First-principles data

Q: What does r²SCAN+rVV10 give for monoclinic MgCd<sub>2</sub>Te<sub>3</sub> (space group Cc)?
A: The RMS atomic displacement (Te, a axis, 298 K) is 0.133 Å, the root-mean-square displacement of tellurium atoms along b at 298 K is 0.132 Å and the rms displacement of Te along c at 298 K is 0.134 Å.

Task: estimate the r²SCAN+rVV10 result for monoclinic Hg<sub>2</sub>PaBr<sub>4</sub> (space group C2/m).
Answer: Hg-site V<sub>zz</sub> 4.47 ×10²¹ V/m², EFG asymmetry parameter η at the Hg site 0.41, Hg quadrupolar coupling constant C<sub>Q</sub> (absolute value) 41.8 MHz and position of the highest-frequency peak in the mercury NQR spectrum 21.5 MHz

Q: What does r2SCAN give for Ti2AuIn (space group P4/mmm)?
A: The Au quadrupolar coupling constant C<sub>Q</sub> (absolute value) is 364 MHz and the position of the highest-frequency peak in the gold NQR spectrum is 182 MHz.

Task: estimate the r²SCAN with HSE06 band edges result for La on Ba's site in BaSi7N10 (space group Pc) (in the growth that favours it most) (remark: further charges may be stable).
Answer: defect formation energy E^f for a mid-gap Fermi level 0.83 eV

Q: What does r2SCAN give for La4Ag2C (space group C2/m)?
A: The cohesion energy is 4.39 eV per atom, the total density of states (TDOS) at E<sub>F</sub> is 0.68 per eV per atom, the bare Sommerfeld coefficient is 11.27 mJ/(mol K²) and the theoretical density is 6.69 g cm⁻³.

Q: What does r2SCAN give for Pt2Ga2Bi (space group I4/mmm)?
A: The Pt-site V<sub>zz</sub> is -17.8 ×10²¹ V/m² and the EFG asymmetry parameter η at the Pt site is 0.00.

Q: What does r²SCAN + SOC give for Sc3MnAl3Ge2 (space group P-62m)?
A: The magnetocrystalline anisotropy constant is -0.031 MJ/m³ and the magnetocrystalline anisotropy energy is -0.031 meV per magnetic atom.

Task: estimate the r2SCAN result for the 193Ir Mössbauer effect in trigonal LaScIr<sub>2</sub>Ga<sub>2</sub> (space group P-3m1).
Answer: Ir quadrupole splitting 4.60 mm/s, Ir-site V<sub>zz</sub> 29.8 ×10²¹ V/m² and EFG asymmetry parameter η at the Ir site 0.00

Q: What does r²SCAN+rVV10 with HSE06 band edges give for an iron substitutional on tellurium in smirnite (Bi<sub>2</sub>O<sub>2</sub>(TeO<sub>3</sub>))?
A: The acceptor ionization energy (−/0) is 1.60 eV and the transition level ε(−/0) measured down from the CBM is 1.54 eV.

Task: estimate the r2SCAN result for the 193Ir Mössbauer effect in monoclinic RhIrZn<sub>2</sub> (space group Cm).
Answer: Ir quadrupole splitting -0.71 mm/s, Ir-site V<sub>zz</sub> -4.35 ×10²¹ V/m² and EFG asymmetry parameter η at the Ir site 0.63

Task: estimate the r²SCAN+rVV10 result for triclinic Sn(SCN)<sub>2</sub> (space group P-1).
Answer: 1D u<sub>rms</sub>(Sn) at 0 K 0.051 Å, 1D u<sub>rms</sub>(C) at 0 K 0.070 Å, 1D u<sub>rms</sub>(N) at 0 K 0.083 Å and 1D u<sub>rms</sub>(S) at 0 K 0.069 Å

Task: estimate the r²SCAN+rVV10 result for monoclinic Ba<sub>6</sub>Pd<sub>2</sub>I<sub>3</sub>Br (space group C2/m).
Answer: density of states at the Fermi level with spin-orbit coupling 0.51 per eV per atom

Q: What does r²SCAN+rVV10 give for Sr8AsN4 (space group F-43m)?
A: The hull distance is 108 meV atom⁻¹, the cohesion energy is 3.69 eV per atom and the theoretical density is 3.83 g cm⁻³.

Task: estimate the r2SCAN result for huntite CaMg<sub>3</sub>(CO<sub>3</sub>)<sub>4</sub> (at 600 K).
Answer: frequency at 50% cumulative lattice thermal conductivity for 100 nm grains 119 cm^-1

Task: estimate the r2SCAN result for VIr2Zn2 (space group Cmmm).
Answer: Ir quadrupolar coupling constant C<sub>Q</sub> (absolute value) 307 MHz and position of the highest-frequency peak in the iridium NQR spectrum 157 MHz

Q: What does r2SCAN give for tetragonal Sc<sub>3</sub>Ir<sub>2</sub>Au (space group P4/mmm)?
A: The Ir-site V<sub>zz</sub> is 4.78 ×10²¹ V/m², the EFG asymmetry parameter η at the Ir site is 0.00, the Ir quadrupolar coupling constant C<sub>Q</sub> (absolute value) is 94.3 MHz, the position of the highest-frequency peak in the iridium NQR spectrum is 47.1 MHz, the Au-site V<sub>zz</sub> is 3.30 ×10²¹ V/m² and the EFG asymmetry parameter η at the Au site is 0.00.

Q: What does r²SCAN + SOC give for V11Fe (space group Immm)?
A: The Fe orbital magnetic moment (spin quantization axis along b) is 0.030 μB and the orbital moment per Fe atom (M ∥ c) is 0.031 μB.

Q: What does r2SCAN give for monoclinic CsInP<sub>2</sub>O<sub>7</sub> (space group P2<sub>1</sub>/c) (at 300 K)?
A: The intragrain lattice thermal conductivity along a for a grain size of 100 nm is 0.80 W/(m·K) and the b-axis κ<sub>ph</sub> within one 100 nm crystallite is 0.74 W/(m·K).

Task: estimate the G0W0@r²SCAN result for orthorhombic Tl<sub>2</sub>Cu<sub>2</sub>SnS<sub>4</sub> (space group Ibam) (on the r2SCAN structure).
Answer: calculated E<sub>g</sub> (direct) 1.61 eV

Task: estimate the r²SCAN+rVV10 with HSE06 band edges result for an Al<sub>2</sub>O<sub>3</sub> (100) [C2/m]/Zn<sub>2</sub>SnO<sub>4</sub> (011) [Imma] [spinel (111)] junction.
Answer: hole barrier from Al<sub>2</sub>O<sub>3</sub> into Zn<sub>2</sub>SnO<sub>4</sub> -0.22 eV and electron barrier from Zn<sub>2</sub>SnO<sub>4</sub> into Al<sub>2</sub>O<sub>3</sub> 3.60 eV

Task: estimate the r²SCAN + SOC result for tetragonal MnPd<sub>6</sub>Sn (space group P4/mmm).
Answer: orbital moment per Mn atom (M ∥ c) 0.015 μB and orbital moment per Mn atom (M ∥ a) 0.016 μB

Q: What does HSE06 + SOC give for monoclinic Ba<sub>2</sub>Mg<sub>2</sub>Sb<sub>3</sub> (space group C2/m)?
A: The intrinsic conductivity normalised by the scattering time τ along the axis of highest σ at 300 K is 1.3e-05 ×10¹⁸ per Ω m s, the second-largest principal value of intrinsic σ/τ at 300 K is 6.7e-06 ×10¹⁸ per Ω m s and the smallest eigenvalue of the σ/τ tensor at zero doping and 300 K is 1.2e-06 ×10¹⁸ per Ω m s.

Q: What does r2SCAN give for tetragonal B<sub>2</sub>AsP (space group I-42d)?
A: The h⁺ polaron eff. mass is 0.34 m_e.

Task: estimate the r²SCAN + SOC result for tetragonal HfMn<sub>2</sub>Si<sub>2</sub> (space group I4/mmm).
Answer: magnetocrystalline anisotropy constant 0.52 MJ/m³

Q: What does r²SCAN+rVV10 give for monoclinic AuSn<sub>4</sub>Se<sub>2</sub>S (space group P2/m)?
A: The Au-site V<sub>zz</sub> is -13.1 ×10²¹ V/m², the EFG asymmetry parameter η at the Au site is 0.69, the Au quadrupolar coupling constant C<sub>Q</sub> (absolute value) is 173 MHz and the position of the highest-frequency peak in the gold NQR spectrum is 93.2 MHz.

Task: estimate the HSE06 result for cobalt at an interstitial site in a-La<sub>0.4</sub>O<sub>0.6</sub> (mean over sites) (remark: this method failed its lab check; a learned potential made the glass).
Answer: transition level ε(3+/4+) measured from the VBM 0.50 eV and transition level ε(3+/4+) measured down from the CBM 4.27 eV

Task: estimate the r2SCAN result for L10 VIr (space group P4/mmm).
Answer: Ir-site V<sub>zz</sub> 10.4 ×10²¹ V/m² and EFG asymmetry parameter η at the Ir site 0.04

Q: What does r²SCAN + SOC give for FePd3Cu2 (space group P4/mmm)?
A: The magnetocrystalline anisotropy constant is 0.15 MJ/m³, the magnetocrystalline anisotropy energy is 0.073 meV per magnetic atom, the anisotropy field is 0.64 T, the magnetic hardness parameter √(K/(μ₀M_s²)) is 0.75 and the theoretical limit of the magnetic energy product (BH)_max is 65 kJ/m³.

Task: estimate the r²SCAN+rVV10 and r²SCAN result for orthorhombic Ca<sub>3</sub>BiP (space group Pnma).
Answer: polaron effective mass m*<sub>p</sub> (electron) 0.24 m_e and h⁺ polaron eff. mass 0.58 m_e

Task: estimate the r2SCAN result for triclinic Ir<sub>2</sub>Ga<sub>13</sub> (space group P-1).
Answer: Ir-site V<sub>zz</sub> 14.0 ×10²¹ V/m², EFG asymmetry parameter η at the Ir site 0.54, Ir quadrupolar coupling constant C<sub>Q</sub> (absolute value) 277 MHz and position of the highest-frequency peak in the iridium NQR spectrum 145 MHz

Q: What does r2SCAN give for rhombohedral V<sub>2</sub>IrC (space group R-3m)?
A: The V quadrupolar coupling constant C<sub>Q</sub> (absolute value) is 0.063 MHz, the position of the highest-frequency peak in the vanadium NQR spectrum is 0.014 MHz, the Ir-site V<sub>zz</sub> is -13.2 ×10²¹ V/m² and the EFG asymmetry parameter η at the Ir site is 0.00.

Task: estimate the r²SCAN+U result for monoclinic MnP<sub>4</sub>O<sub>11</sub> (space group P2<sub>1</sub>/c) (at 300 K).
Answer: a-axis lattice thermal conductivity 1.1 W/(m·K) and κ<sub>L</sub>,c 1.3 W/(m·K)